β-phase Si₃N₄(0001) at coverages of 6.0 NH₂ nm⁻² and 6.0 NH nm⁻², reaction N-Zr(C5H5)(NH2)2* + NH3 → N-Zr(NH2)3* + CpH (co-reactant's ligand exchange; following N-H* + ZrCp(NMe2)3 → N-Zr(C5H5)(NMe2)2* + HNMe2 and then N-Zr(C5H5)(NMe2)2* + NH3 → N-Zr(C5H5)(NH2)(NMe2)* + HNMe2 and then N-Zr(C5H5)(NH2)(NMe2)* + NH3 → N-Zr(C5H5)(NH2)2* + HNMe2; the grafted Zr is bonded to one NH of the surface), simulation box cross-sectional area: 1.50 nm2 by r2SCAN+rVV10 -> calculated gap of the thin slab with its surface states (after the step, with any gaseous product gone) 3.62 eV
6-layer stack of BN in Ab Bc Ab Bc Ca Ab stacking, stacking written from the bottom layer up, anion sites capitalized by optB86b-vdW (remark: not checked against measurements; this method probably binds layers somewhat too strongly) -> interlayer binding energy (per interface) 25.66 meV/Å²